Simulation summary

With PBEsol on HSE06 geometries, we obtain for a C atom occupying a N lattice site paired with a Mg atom occupying an Al lattice site in AlN (charge +1, spin 1/2, about C1 symmetry, nucleus: Al with 4 N at 1.87 to 1.96 Å, 2.91 Å from the atom with the most spin) (remark: this charge is never the stable one; the isotropic part lacks core polarization) a ²⁷Al Fermi contact coupling A_iso of 41.0 MHz and an axial part b of the aluminum-27 hyperfine interaction (A∥ = A_iso + 2b) of 4.16 MHz. With r2SCAN on HSE06 geometries, we obtain for a Ge atom occupying an Al lattice site paired with a Zr atom occupying an Al lattice site in alpha-Al2O3 [R-3c, No. 167] (charge +1, spin 1/2, about C3 symmetry, nucleus: Al with 6 O at 1.83 to 1.98 Å, 3.41 Å from the atom with the most spin, mean of 3 alike) (remark: this charge is never the stable one; the isotropic part lacks core polarization) a ²⁷Al Fermi contact coupling A_iso of 4.23 MHz and an axial part b of the aluminum-27 hyperfine interaction (A∥ = A_iso + 2b) of 0.60 MHz.